Calculated properties

Within r²SCAN+rVV10, ZnCuMnP₂ in Pnma, No. 62 is found to have a highest magnetic moment on any atom of 3.99 μB, a saturation magnetic polarisation Js of 0.62 T, an abs(P(EF)) of 76 % and an energy of the lowest non-ferromagnetic order relative to the ferromagnetic state of 38 meV per magnetic atom.
Within DFT (r2SCAN), Au₂V₅Nb in P-4m2, No. 115 is found to have a highest magnetic moment on any atom of 1.45 μB, a saturation magnetic polarisation Js of 0.00 T, an abs(P(EF)) of 0.00 % and an energy of the lowest non-ferromagnetic order relative to the ferromagnetic state of -80 meV per magnetic atom.